Calculations on BaSr2CaAg (space group P4/mmm) with DFT-r2SCAN yield an imaginary part of the interband dielectric function at 0.5 eV of 41, an imaginary part of the interband dielectric function at 0.75 eV of 35, an imaginary part of the interband dielectric function at 1 eV of 26, an imaginary part of the interband dielectric function at 1.25 eV of 17, an imaginary part of the interband dielectric function at 1.5 eV of 11 and an imaginary part of the interband dielectric function at 2 eV of 6.6.

With DFT-r2SCAN, we obtain for Nb2Rh9Ga (space group P4/mmm) an imaginary part of the interband dielectric function at 3 eV of 29 and an imaginary part of the interband dielectric function at 5 eV of 7.9.